amorphous As2Se3 network, reaction As-As + HCl → As-Cl + H-As of one molecule with one As-As bond, bond length 2.52 Å at one typical site, As under attack bonded to 2 Se and 1 As, leaving As to 2 Se and 1 As, inclined 93° and 106° to the bond / transition-state theory on r2SCAN+rVV10 (remark: not checked against measurements; a learned potential made the glass; other bonds change too; the highest of 4 saddles; rough, as the saddle's unstable mode wasn't resolved; no tunnelling or back reaction) / log10 of the prefactor in s⁻¹ (including the zero-point term, 25 °C): 12.9 / log10 of the rate constant in s⁻¹ (once the molecule is beside the bond, 400 °C): -0.4 / log10 of the rate per bond in s⁻¹ (in equilibrium with the gas at 1 bar, 400 °C): -5.6 / log10 of the prefactor in s⁻¹ (including the zero-point term, 400 °C): 12.6 / log10 of the rate constant in s⁻¹ (once the molecule is beside the bond, 900 °C): 5.0 / log10 of the rate per bond in s⁻¹ (in equilibrium with the gas at 1 bar, 900 °C): -0.7
bare Cu(100) substrate, ordered monolayer of the thiol C7H8S (R-SH → RS* + ½ H2, R = benzyl), 3.94 molecules per square nanometre, with 2 in the computational cell / rev-vdW-DF2 (remark: not checked against measurements) / work function of the uncoated surface: 4.82 eV
amorphous In-Ga-O with In:Ga = 1:5, Ga atom (bonded to 5 O; 3.39 Å from the defect) at an O vacancy holding one H (charge -1; as H on metal; the missing O was bonded to 3 Ga; nearest metals Ga at 1.8 Å, Ga at 1.8 Å, Ga at 2.6 Å, Ga at 3.4 Å and Ga at 3.5 Å) / LAK on r2SCAN geometries (remark: such values missed their lab check; a learned potential made the glass; metals trap two of the electrons, and in HSE06 such forms are almost never as stable as charge +1; includes a lasting rearrangement of the glass) / quadrupole coupling C_Q of ⁷¹Ga: 28.4 MHz
underdense amorphous InGaZnO4 of density 4.75 g/cm³, H atom (neighbours Zn at 1.68 Å (which has 3 O), In at 2.13 Å (5 O); nearest O at 2.69 and 3.08 Å) at an O vacancy holding one H (charge 0; as H on metal; the missing O was bonded to 2 In and 1 Zn; nearest metals In at 2.1 Å, Zn at 2.2 Å, In at 2.4 Å, Ga at 3.1 Å and Ga at 3.8 Å) / HSE06 on r2SCAN geometries (remark: not checked against measurements; a learned potential made the glass; it may ionize in a larger cell; this form is never the stable one in HSE06) / isotropic ¹H hyperfine coupling: 46.8 MHz / principal ¹H hyperfine value (smallest in size): 41.4 MHz / principal ¹H hyperfine value (middle in size): 42.3 MHz / principal ¹H hyperfine value (largest in size): 56.8 MHz
monoclinic ZrO2 (P21/c, monoclinic), defect pair of N substituting for O and Mg substituting for Zr, charge +2, spin 1/2, on the O site with 3 Zr at a mean 2.09 Å, about C1 symmetry, nucleus: Mg with 4 O at 1.94 to 2.03 Å and 1 N at 2.03 Å, part of the defect, 2.03 Å from the atom with the most spin / HSE06 / quadrupole coupling eQVzz/h of ²⁵Mg: 13.0 MHz / field-gradient asymmetry η: 0.61 / net spin on the atom (in its Voronoi cell): 0.022 electrons / net s spin on the atom (in its PAW sphere): 0.005 electrons / net p spin on the atom (in its PAW sphere): 0.006 electrons / net d spin on the atom (in its PAW sphere): 0.003 electrons
TS for the homogeneous vapor-phase exchange of ligands that converts RuOF4 and SiH2Cl2 into RuOClF3 and SiH2ClF, step 2 of 2 along the singlet reaction coordinate / ωB97X-D3(BJ) / Ru-F distance (bond that the reaction breaks): 2.13 Å / Ru-F Mayer bond order (bond that the reaction breaks): 0.36 / Si-Cl distance (bond that the reaction breaks): 2.31 Å / Si-Cl Mayer bond order (bond that the reaction breaks): 0.60 / Ru-Cl distance (bond that the reaction forms): 2.35 Å / Ru-Cl Mayer bond order (bond that the reaction forms): 0.75
cubic In2O3, defect pair of a native O interstitial and Mo substituting for In, charge 0, spin 1/2, on the In site with 6 O at a mean 2.19 Å, about C1 symmetry, nucleus: In with 6 O at 2.13 to 2.31 Å, 3.31 Å from the atom with the most spin / HSE06 (remark: the isotropic part lacks core polarization) / isotropic ¹¹⁵In hyperfine coupling a: 199 MHz / axial ¹¹⁵In hyperfine coupling b (A∥ = a + 2b): 4.77 MHz
theta-Al2O3, C in an interstitial position, lowest-energy structure on the migration pathway / r2SCAN (remark: not checked against measurements) / lowest principal value of the elastic dipole (positive if it expands the crystal) (charge -2, Fermi level at the valence band top): 14.5 eV / middle principal value of the elastic dipole (positive if it expands the crystal) (charge -2, Fermi level at the valence band top): 17.6 eV / highest principal value of the elastic dipole (positive if it expands the crystal) (charge -2, Fermi level at the valence band top): 27.0 eV
4H-SiC, defect pair of S substituting for C and S substituting for C, 4H polytype, charge +1, spin 1/2, on the hexagonal site of C and the quasi-cubic site of C, about Cs symmetry, nucleus: S with 4 Si at 2.17 to 2.55 Å, part of the defect, 3.36 Å from the atom with the most spin / r2SCAN on HSE06 geometries (remark: the isotropic part lacks core polarization) / isotropic ³³S hyperfine coupling a: 3.92 MHz / axial ³³S hyperfine coupling b (A∥ = a + 2b): 0.11 MHz
hydroxylated tetragonal SrTiO3(001), SrO-ended, with 3.3 OH that bridge two Sr and 3.3 lattice OH per nm², band of the bend of OH bonded to two Sr (mixed with the Ti-O stretch of OH bonded to two Sr and Ti; skeletal bend at OH bonded to two Sr and Ti; 5 modes per cell), computational cell 1.2 nm² in area / rev-vdW-DF2 (remark: not checked against measurements; the real surface's full reconstruction is left out) / infrared intensity (per cell, field normal to the surface): 0.0 km/mol
decomposition of surface-bound (CH3)2NNH2 to surface-bound CH3N(CH2)NH2 and H on Mo(110) with 10.7 coadsorbed O atoms per nm², slab area 1.12 × 10⁻¹⁴ cm² per cell / harmonic transition-state theory on RPBE//rev-vdW-DF2 (remark: the layer rearranges into a higher form than its reference, and a lower one may exist; the layer has a lower arrangement that the search missed; the barrier may be too high, as the path starts above the reactants' lowest state; may be too fast, as any rise to the separated fragments isn't counted) / log10 of the forward rate constant in s⁻¹ (200 °C): -6.4 / log10 of the forward rate constant in s⁻¹ (300 °C): -3.0 / log10 of the forward rate constant in s⁻¹ (400 °C): -0.7
aqueous-phase Si–O bond scission in the SiO2 cluster model Si(OSiH3)2F-OSiH3 by CH3COOH, 3 extra explicit H2O, [etchant] = 1 M, associative alternative to the lowest pathway found / r2SCAN-D4/SMD//B3LYP-D4 (remark: this method missed its lab check) / Gibbs energy barrier at 25 °C (largest rise from the reactants or any minimum reached first): 78.0 kJ/mol
ZrSiO4 (I41/amd), La on Zr's site next to P on Si's site, charge 0, C2v symmetry, local vibrational mode: the only one / PBEsol at r2SCAN's lattice (remark: its lab check passed, but had no case like this; may lie within the host's longitudinal optical band) / harmonic wavenumber: 1105 cm-1
Ga7AlAs8 (gallium aluminum arsenide) (F-43m, cubic), Y substituting for Ga, ordered alloy, 24g, 4 As first neighbours averaging 2.46 Å, elemental-reservoir limit with zero chemical potential offsets / r2SCAN with HSE06 band edges (remark: not checked against measurements) / formation energy with Fermi level in mid gap: -0.41 eV / most stable charge with Fermi level in mid gap: 0.00 e
the aqueous cleavage of the Si-N bond of SiH(OH)2-NHSiH3 (a cluster model of silicon nitride) by water (helped by NH3), 3 further explicit waters, etchant at 1 mol/L, associative path / ωB97M-V/SMD//B3LYP-D4 (remark: this method missed its lab check) / electronic energy of the product complex relative to the separated reactants: -73.8 kJ/mol
RuSi (Pm-3m), in tension along [210], other stresses relaxed / r2SCAN / distance between the Ru-Ru neighbours that the load stretches most (at 0% tensile strain): 2.913 Å / distance between the Ru-Ru neighbours that the load stretches most (at 1% tensile strain): 2.927 Å / distance between the Ru-Ru neighbours that the load stretches most (at 2.5% tensile strain): 2.950 Å / distance between the Ru-Ru neighbours that the load stretches most (at 5% tensile strain): 2.992 Å
adsorbed HCHO on Ru(0001) bearing 1.3 preadsorbed 2,3-dimethylbutadiene (dmbd) molecules per nm², 1.59 nm² cell, dmbd: 2,3-dimethylbutadiene / rev-vdW-DF2 (remark: this method missed its lab check on clean surfaces) / adsorption energy (negative if bound): -1.47 eV
third transition state along the aqueous NH2O⁻ etching pathway of silicon, modeled as Si-Si bond cleavage in the Si(SiH3)2F-SiH3 cluster, 3 further explicit waters, etchant at 1 mol/L, associative path; at this point: Si-Si breaks / B3LYP-D4/C-PCM / Si-Si distance (bond to the leaving group): 3.024 Å / magnitude of the imaginary frequency: 91 cm-1
bare Ta(110), ordered monolayer of the alcohol C10H5F17O (R-OH → RO* + ½ H2, R = 1H,1H,2H,2H-perfluorodecyl), 2.61 molecules per nm², 1 per cell / BEEF-vdW on rev-vdW-DF2 geometries (remark: this kind of calculation missed its lab check; such changes were mostly too negative) / change in work function on coating: -0.76 eV
interstitial O near the interface of SiO2 on 4H-SiC(1-100), 0.0 Å into the 4H-SiC from interface 2, bonded to 2 Si at charge +1, bonded to 2 Si at charge -2, Fermi level at the VBM of 4H-SiC, against O2 molecules / HISS (remark: one site in one model; the defect moves or rebonds away from this site; not checked against measurements) / formation energy (charge +1): -0.84 eV / formation energy (charge 0): -0.86 eV / formation energy (charge -2): 5.40 eV
H3O⁺-mediated Mo–O bond hydrolysis in MoO2(OH)–OMoO2OH (MoO3 cluster model) in aqueous solution, no extra explicit H2O, [etchant] = 1 M, hydrolytic pathway / LC-ωPBE-D3(BJ)/SMD//B3LYP-D4 (remark: this method missed its lab check; in ωB97M-V/SMD it lies below a neighboring minimum, so is no barrier from that side; includes the metal's uptake of water; the metal may hold too few waters; with so few waters the separated reactants lie too high, so the etchant seems too reactive; forms with a further bridge, which can be much lower, were left out) / Gibbs energy of the transition state relative to the separated reactants (Mo-O breaks, 25 °C): 39.4 kJ/mol
reaction Ni(CH2CHCH2)(Cp)* → Ni(CH2CHCH)(Cp)* + H* on Si-terminated NiSi2(111) precovered with 5.2 CH2CHCH2 per nm², slab area 1.15 × 10⁻¹⁴ cm² per cell / harmonic transition-state theory on optB88-vdW//rev-vdW-DF2 (remark: the same calculation in rev-vdW-DF2 missed its lab check on clean surfaces' barriers; the layer has a lower arrangement that the search missed; the surface itself rearranges; counts from the reactant's rearranged layer; the top may be too high, as its layer is in a higher form than the reactant's; the search may have missed a lower arrangement of the layer; may be too fast, as any rise to the separated fragments isn't counted) / log10 of the reaction probability per collision from the gas (300 °C, if the layer doesn't block it): -14.6
thermal ALD of Ni on Ni(111) using Ni(acac)2 and NH3, doses: 10 Pa for 2 s then 100 Pa for 10 s, with 5 s purges, acac: acetylacetonate / a mean-field microkinetic model on rev-vdW-DF2 (worse than guessing on published processes) (remark: this model missed its lab check; may miss an oxide, with no Hubbard U; the model has no sink for the precursor's carbon, so any that stays limits growth; no sign that the precursor is stable; saturation is unsure, as dense layers rebuild the surface; the precursor may go on decomposing, so the real window may end far lower; the film may be impure) / highest temperature of the ALD window (scanned from 50 to 400 °C): 400 °C
amorphous Y2O3 network, one N2 molecule, at one cell's bottleneck, in a ring of 4 Y and 4 O atoms, centred 1.6 Å from the nearest atom of the undisturbed glass, closest contact N to O 2.19 Å, at the transition state / r2SCAN+rVV10 (remark: a learned potential made the glass; bonds of the glass change; the gas is partly an ion, which semilocal DFT favours; a lower path may be missing) / harmonic wavenumber of the guest with the glass held still (highest mode): 2150 cm-1 / harmonic wavenumber of the guest with the glass held still (2nd highest mode): 470 cm-1 / harmonic wavenumber of the guest with the glass held still (3rd highest mode): 440 cm-1 / harmonic wavenumber of the guest with the glass held still (4th highest mode): 270 cm-1 / harmonic wavenumber of the guest with the glass held still (5th highest mode): 220 cm-1